{"formula": "zinc-blende GaP", "sg": "F-43m", "case": "vacancy of P, charge 0, spin 1/2, about Cs symmetry, nucleus: P with 4 Ga at 2.35 to 2.39 Å, 4.54 Å from the atom with the most spin, mean of 2 alike", "xc": "DD-PBE0 on HSE06 geometries", "remark": "this charge is never the stable one; the isotropic part lacks core polarization", "isotropic hfcc a(³¹P) [MHz]": 56.0, "³¹P dipolar HFC A_dip (A∥ = A_iso + 2A_dip) [MHz]": 9.00}
{"formula": "zinc-blende InP", "sg": "F-43m", "case": "vacancy of P, charge 0, spin 1/2, about D2d symmetry, nucleus: P with 4 In at 2.56 Å, 6.54 Å from the atom with the most spin, mean of 8 alike", "xc": "PBEsol on HSE06 geometries", "remark": "this charge is never the stable one; a mean over unlike nuclei or directions; the isotropic part lacks core polarization; in a test radical the isotropic part was over 25% off the all-electron value", "isotropic hfcc a(³¹P) [MHz]": 21.1, "³¹P dipolar HFC A_dip (A∥ = A_iso + 2A_dip) [MHz]": 2.28}
{"formula": "4H-silicon carbide", "case": "P–vacancy complex (P(Si)–V(Si)), 4H polytype, charge -1, spin 1, on the hexagonal site of Si and the quasi-cubic site of Si, about Cs symmetry, nucleus: P with 4 C at 1.69 to 1.86 Å, part of the defect, 3.73 Å from the atom with the most spin", "xc": "r2SCAN on HSE06 geometries", "remark": "the isotropic part lacks core polarization", "isotropic hfcc a(³¹P) [MHz]": -1.79, "³¹P dipolar HFC A_dip (A∥ = A_iso + 2A_dip) [MHz]": 0.53}
{"formula": "monoclinic HfO2", "sg": "P21/c", "case": "P on O's site, charge +2, spin 1/2, on the O site with 3 Hf at a mean 2.08 Å, about C1 symmetry, nucleus: P with 1 O at 1.69 Å and 3 Hf at 2.50 to 2.82 Å, part of the defect and with the most spin", "xc": "PBEsol on HSE06 geometries", "remark": "this charge is never the stable one; the isotropic part lacks core polarization; in a test radical the isotropic part was over 25% off the all-electron value", "isotropic hfcc a(³¹P) [MHz]": 246, "³¹P dipolar HFC A_dip (A∥ = A_iso + 2A_dip) [MHz]": 206}
{"formula": "α-quartz SiO2", "sg": "P3221", "case": "C on O's site next to P on Si's site, charge +1, spin 1, about C1 symmetry, nucleus: P with 3 O at 1.53 Å and 1 C at 1.71 Å, part of the defect, 1.71 Å from the atom with the most spin", "xc": "PBEsol on HSE06 geometries", "remark": "the isotropic part lacks core polarization; in a test radical the isotropic part was over 25% off the all-electron value", "isotropic hfcc a(³¹P) [MHz]": -58.0, "³¹P dipolar HFC A_dip (A∥ = A_iso + 2A_dip) [MHz]": -4.58}
{"formula": "zinc-blende SiGe", "case": "P–vacancy complex (P(Ge)–V(Si)), an ordered alloy, charge 0, spin 1/2, about Cs symmetry, nucleus: P with 3 Si at 2.30 Å, part of the defect, 3.86 Å from the atom with the most spin", "xc": "hybrid DFT (HSE06)", "remark": "the isotropic part lacks core polarization", "isotropic hfcc a(³¹P) [MHz]": 15.4, "³¹P dipolar HFC A_dip (A∥ = A_iso + 2A_dip) [MHz]": 1.76}
{"formula": "β-silicon nitride", "sg": "P6_3/m, No. 176", "case": "Si-site P, charge -2, spin 1/2, about C1 symmetry, nucleus: P with 2 N at 1.73 to 1.76 Å, part of the defect and with the most spin", "xc": "PBEsol on HSE06 geometries", "remark": "this charge is never the stable one; the isotropic part lacks core polarization; in a test radical the isotropic part was over 25% off the all-electron value", "isotropic hfcc a(³¹P) [MHz]": 238, "³¹P dipolar HFC A_dip (A∥ = A_iso + 2A_dip) [MHz]": 234}
{"formula": "wurtzite GaN", "sg": "P63mc", "case": "P on N's site next to interstitial F, charge 0, spin 1/2, about Cs symmetry, nucleus: P with 1 F at 2.07 Å and 4 Ga at 2.25 to 2.35 Å, part of the defect and with the most spin", "xc": "DD-PBE0 on HSE06 geometries", "remark": "this charge is never the stable one; the isotropic part lacks core polarization", "isotropic hfcc a(³¹P) [MHz]": 180, "³¹P dipolar HFC A_dip (A∥ = A_iso + 2A_dip) [MHz]": 166}
{"formula": "monoclinic gallium oxide", "case": "O-site P, charge +2, spin 1/2, on the O site with 3 Ga at a mean 1.91 Å, about C1 symmetry, nucleus: P with 1 O at 1.64 Å and 2 Ga at 2.24 to 2.38 Å, part of the defect and with the most spin", "xc": "DD-PBE0 on HSE06 geometries", "remark": "this charge is never the stable one; the isotropic part lacks core polarization", "isotropic hfcc a(³¹P) [MHz]": 175, "³¹P dipolar HFC A_dip (A∥ = A_iso + 2A_dip) [MHz]": 246}